Calculated properties

crystal	space group	case	functional	remark	result
tetragonal CaIn2Ga2	I4/mmm	-	r2SCAN	-	unit-cell parameter a 4.589 angstrom; unit-cell parameter c 11.24 angstrom; density ρ 5.738 g/cm3; ⟨dNN⟩ 2.782 angstrom; shortest interatomic distance d_min 2.426 angstrom
triclinic Nb6WC2N5	P1	neutral nitrogen vacancy (site 3 of 5), 28-atom cell, from the pure elements	r2SCAN	-	formation enthalpy 4.2 eV
tetragonal RuSn2 (1 0 0)	I4/mcm	6.4 Å film	HSE06	-	calculated energy band gap 0.0 eV
monoclinic Pb7SnS6Se2	P2/m	chlorine replacing sulfur (next to 4 Pb and 2 Sn), 1 in 12	r2SCAN	-	calculated largest gap near EF 0.534 eV; calculated E_gap (HOMO-LUMO) 0.000 eV
A15 trichromium silicide	-	germanium replacing chromium, 1 in 24	revTPSS	doubtful: it includes the strain energy of another functional's geometry	substitution energy 1.8 eV
orthorhombic plutonium(III) bromide (PuBr3)	Cmcm	-	HSE06+D3(BJ)	-	maximum local spin moment 4.815 μB
tetragonal hafnium germanate (HfGeO4)	P-421m	(1 0 0) face, 11.6 Å film	LDA	doubtful: it includes the strain energy of another functional's geometry	surface energy γ 1.5 J/m2
hexagonal In2SeS	P63mc	isolated sheet, 4 layers	HISS	-	calculated direct gap Eg,dir 2.023 eV
tetragonal Ir3Co (1 0 0)	I4/mmm	7.5 Å film	PBEsol	-	mean density of states in a window of roughly ±0.2 eV centred on EF 1.449 states/eV per atom; spin polarization near EF -15.18 %; maximum local spin moment 1.635 μB
monoclinic Pd3NiSi4	Pm	-	HSE06	-	mean density of states in a window of roughly ±0.4 eV centred on EF 0.237 states/eV per atom
LiMgCl2Br	P21/m	(001) surface, 9.0 Å film	HISS+SOC	-	calculated energy band gap 6.4 eV
tetragonal VRu4Ge3	I4/mmm	-	HSE06	-	mean density of states in a window of roughly ±0.2 eV centred on EF 0.096 states/eV per atom; maximum local spin moment 1.247 μB